Task: estimate the r²SCAN+U result for triclinic Sr2MnMoO6 (space group P1, triclinic).
Answer: band gap pressure coefficient -18.3 meV/GPa, computed derivative of the band gap with respect to ln V 2.45 eV, computed a_V (lowest direct gap) 2.03 eV, d ln M/d ln V 0.25 and bulk modulus (K) 134 GPa

Q: What does r2SCAN give for orthorhombic PdCrO4 (space group Cmmm, orthorhombic)?
A: The band gap pressure coefficient is 9.4 meV/GPa, the computed derivative of the band gap with respect to ln V is -2.32 eV, the computed a_V (lowest direct gap) is -1.35 eV, the d ln M/d ln V is 0.65 and the bulk modulus (K) is 248 GPa.

Task: estimate the r2SCAN result for LiEuPS4 (space group I41/acd).
Answer: band gap pressure coefficient -57.2 meV/GPa, computed derivative of the band gap with respect to ln V 1.64 eV, computed a_V (lowest direct gap) 1.64 eV, d ln M/d ln V 0.02 and bulk modulus (K) 28.7 GPa

Task: estimate the r2SCAN result for triclinic Gd5Y11O24 (space group P1, triclinic).
Answer: band gap pressure coefficient 16.3 meV/GPa, computed derivative of the band gap with respect to ln V -2.39 eV, computed a_V (lowest direct gap) -2.71 eV, d ln M/d ln V 0.02 and bulk modulus (K) 146 GPa